Mn5O8 (R-3m) | r2SCAN+U | electron eff. mass (ab plane): 1.7 m0 | electron effective mass along the c axis: 2.1 m0
BaAu4Zn6 (P-6m2) | r2SCAN | compression modulus: 89 GPa
Cs2K2IrO4 (C2/m) | r2SCAN | shortest Ir–O bond length: 1.92 angstrom | shortest K–O bond length: 2.63 angstrom | shortest Cs–O bond length: 3.00 angstrom
Mg2VF6 (P42/mnm) | r2SCAN+U | μ0M: 0.34 T
Ag2Hg2Te3O12 (P21/c) | r2SCAN | Bader volume averaged over Ag sites: 19.2 Å³ | Bader volume averaged over Hg sites: 20.7 Å³ | Bader volume averaged over Te sites: 8.7 Å³ | Bader volume averaged over O sites: 13.2 Å³
Li4Dy3TmTe8 (R-3m) | r2SCAN+rVV10 (remark: 4f levels left out) | theoretical energy gap: 1.24 eV
Sr3LaV2O8 (Amm2) | r2SCAN+U shifted to the HSE06 gap | photon energy hν at the 10 per micron onset of direct absorption: 1.78 eV | ideal solar cell efficiency η (thickness L = 0.5 μm, direct absorption): 23.8 %
YMnNiSi2 (I-4m2) | r2SCAN | per-atom electron population of the occupied Y(4d) states: 2.3 | occupied Y 4d band centre relative to EF: -2.90 eV | per-atom electron population of the occupied Mn(3d) states: 5.7 | occupied Mn 3d band centre relative to EF: -3.07 eV | per-atom electron population of the occupied Ni(3d) states: 8.9 | occupied Ni 3d band centre relative to EF: -2.32 eV
HfNi9Ge2 (P4/mmm) | r2SCAN | D(EF) with spin-orbit interaction: 0.41 per eV per atom
BaAgCrTe3 (P21/m) | r2SCAN+rVV10 | K/G: 2.08 | longitudinal speed of sound: 3.22 km/s | shear wave velocity: 1.74 km/s | average acoustic velocity: 1.95 km/s | characteristic Debye temperature Θ: 189 K | minimum lattice thermal conductivity: 0.40 W/m-K
Pt2TiSn (Cmcm) | r2SCAN | ρ × λ (worst axis): 24.9 ×10⁻¹⁶ Ω m²
FeZnGe (Pmmm) | r2SCAN | shortest Fe–Ge bond length: 2.40 angstrom | shortest Fe–Zn bond length: 2.56 angstrom
YbMgCd2 (Fm-3m) | r2SCAN | Bader volume averaged over Yb sites: 17.7 Å³ | Bader volume averaged over Mg sites: 8.2 Å³ | Bader volume averaged over Cd sites: 33.3 Å³
Gd3AuO6 (P-1) | r2SCAN | stiffness coefficient c45: 5.1 GPa | stiffness coefficient c46: -6.3 GPa | stiffness coefficient c56: -7.6 GPa
lithium gadolinium tetraphosphate (C2/c) | r2SCAN | theoretical smallest direct band-gap energy Eg,dir: 5.36 eV
PbInS2Cl (P21/m) | r2SCAN+rVV10 shifted to the HSE06 gap | refractive index at 589 nm nearly normal to the bc plane: 2.48 | principal refractive index at 589 nm (axis inclined 5° to c): 2.60 | refractive index along the b axis at 589 nm: 2.82
Ca2Y (Cmcm) | r2SCAN | shortest Ca–Y bond length: 3.68 angstrom | Ca–Ca nearest-neighbor distance: 3.78 angstrom
NiPdAl2 (P4/mmm) | r2SCAN | Bader volume averaged over Ni sites: 18.2 Å³ | Bader volume averaged over Pd sites: 21.0 Å³ | Bader volume averaged over Al sites: 6.3 Å³
La3CuAl3Sn2 (P-62m) | r2SCAN | per-atom electron population of the occupied La(5d) states: 2.3 | occupied La 5d band centre relative to EF: -2.07 eV | per-atom electron population of the occupied La(4f) states: 0.1 | occupied La 4f band centre relative to EF: -1.52 eV | per-atom electron population of the occupied Cu(3d) states: 9.7 | occupied Cu 3d band centre relative to EF: -3.36 eV
barium pyroarsenate (P-1) | r2SCAN | ΔHf: -2.28 eV per atom
In2CrS4 (Imma) | r2SCAN | per-atom electron population of the occupied In(5s) states: 1.0 | occupied In 5s band centre relative to EF: -7.61 eV | per-atom electron population of the occupied In(5p) states: 1.5 | per-atom electron population of the occupied Cr(3d) states: 4.7 | occupied Cr 3d band centre relative to EF: -2.46 eV | per-atom electron population of the occupied S(3p) states: 4.7
Li2Mg2MnFe(PO4)4 (P1) | HSE06 | theoretical smallest direct band-gap energy Eg,dir: 3.37 eV
Ca6Pt2Au (Immm) | r2SCAN | C_abs/V of a small sphere in water (400–700 nm): 51 μm²/μm³ | C_abs/V of a small sphere in water (700–1350 nm): 4.9 μm²/μm³
Ca2LaPaO6 (R3) | r2SCAN | electron DOS effective mass: 41 m0 | effective density of states for electrons at T = 300 K: 6.7e+21 per cm³ | gap to the next-higher conduction band: 0.47 eV | mh*: 3.2 m0 | hole DOS mass mdh: 9.4 m0 | effective DOS Nv (T = 300 K): 7.3e+20 per cm³
TaNi2TeSe2 (P21/m) | r2SCAN+rVV10 | per-atom electron population of the occupied Ni(3d) states: 8.8 | occupied Ni 3d band centre relative to EF: -1.94 eV | per-atom electron population of the occupied Ta(5d) states: 4.0 | occupied Ta 5d band centre relative to EF: -3.22 eV | per-atom electron population of the occupied Te(5s) states: 1.8 | occupied Te 5s band centre relative to EF: -11.69 eV
K2ZnCr4O14·2H2O (P-1) | r2SCAN | Bader partial charge averaged over K sites: 0.91 e | Bader partial charge averaged over Zn sites: 1.48 e | Bader partial charge averaged over Cr sites: 2.19 e | Bader partial charge averaged over O sites: -0.91 e | Bader partial charge averaged over H sites: 0.63 e
VBSe3 (R-3) | HSE06 | theoretical energy gap: 0.00 eV
MoNiGa (Imma) | r2SCAN | interband ε2 at 0.5 eV: 76 | interband ε2 at 0.75 eV: 42 | interband ε2 at 1 eV: 47 | interband ε2 at 1.25 eV: 38 | interband ε2 at 1.5 eV: 37 | interband ε2 at 2 eV: 28
LiTaCl6 (P-31m) | r2SCAN+rVV10 | shortest Ta–Cl bond length: 2.36 angstrom | shortest Li–Cl bond length: 2.52 angstrom
Bi2CuTiS5 (Cmc21) | r2SCAN+rVV10 | net spin moment: 0.05 μB/atom
TaS4 (C2/c) | r2SCAN+rVV10 | average electron effective mass: 0.63 m0
NdMnPO (P4/nmm) | r2SCAN | electron eff. mass (ab plane): 2.8 m0 | electron effective mass along the c axis: 43 m0